Calculated properties

When Al₂LuLaO₆ (I4̄2m) (+3% (001) biaxial strain) is calculated with PBE (remark: doubtful), the directionally averaged hole effective mass (harmonic mean) is 2.518 mₑ.